Computed values

With MACE-MPA-0 (machine-learned potential), we obtain for SrBaRhO4 (I4mm) a VRH shear modulus G of 45.44 GPa, an E_VRH of 118.3 GPa, a c11 of 166.7 GPa, a c12 of 66.81 GPa, a c13 of 61.47 GPa and a c33 of 182.2 GPa. With DFT-LDA, we obtain for CoNiC4 (R-3m) a density of states N(E) averaged over approximately EF ± 0.2 eV of 0.542 states/eV per atom. With rev-vdW-DF2, we obtain for Zr3VC4 (Pm-3m) a density of states N(E) averaged over approximately EF ± 0.2 eV of 0.358 states/eV per atom. With DFT (PBEsol), we obtain for FeCoB2 (Pmc21) (-1.2% biaxial strain in the (001) plane) a net magnetic moment μ of 0.27 μB/atom. With DFT (PBEsol), we obtain for ordered CdS0.5Se0.5 (C2/m) (remark: doubtful) a density of states N(E) averaged over approximately EF ± 0.2 eV of 0.074 states/eV per atom. Measurements on unstrained LiCl (rock-salt, Fm-3m) find a density of 2.07 g/cm³. With r2SCAN meta-GGA, we obtain for B1 LiCl (+1% biaxial strain in the (001) plane) a ρ of 2.121 g/cc. Calculations on AlB2As3 (P3m1) with rVV10 yield a unit-cell parameter a of 3.409 Å, a c lattice constant of 21.29 Å, a ρ of 4.237 g/cc, an average nearest-neighbor distance of 2.214 Å, a shortest Al–neighbor distance in the first coordination shell of 2.530 Å and a longest center-to-vertex distance in the Al coordination polyhedron of 2.692 Å. As measured, Al2O3 (α, R-3c) has a band gap of 8.8 eV (direct). Calculations on Al2O3 (R-3) with GW (G0W0 from PBEsol) yield a calculated minimum direct band gap of 8.653 eV.